formula; space group; theory; result
Na8S3; R-3m, no. 166; GGA-PBEsol; "mass density 1.63 g cm⁻³; DOS at EF 0.12 per eV per atom"
Cs2KS4Sb; I-42m, no. 121; r²SCAN+rVV10; "mass density 3.43 g cm⁻³; atomisation energy per atom 3.28 eV/atom"
GeHg2O4; Fddd, no. 70; r²SCAN; "mass density 8.60 g cm⁻³; decomposition energy (negative if stable) 2 meV/atom; atomisation energy per atom 3.32 eV/atom"
Cs2KGeF7; P4/mbm; r²SCAN; "mass density 4.06 g cm⁻³; atomisation energy per atom 4.07 eV/atom"
Cl6RbTlZr; F-43m, no. 216; r²SCAN; "mass density 3.79 g cm⁻³; decomposition energy (negative if stable) 3 meV/atom; atomisation energy per atom 3.84 eV/atom"
Ni3In2Bi; P6/mmm; r²SCAN; "mass density 9.64 g cm⁻³; decomposition energy (negative if stable) 75 meV/atom; atomisation energy per atom 3.58 eV/atom; DOS at EF 0.67 per eV per atom"
MgZn12; R-3, no. 148; r²SCAN; "mass density 7.02 g cm⁻³; decomposition energy (negative if stable) 62 meV/atom; atomisation energy per atom 1.47 eV/atom; DOS at EF 0.28 per eV per atom"
H3NaSSe; P21, no. 4; rev-vdW-DF2; "mass density 2.16 g cm⁻³; decomposition energy (negative if stable) 41 meV/atom"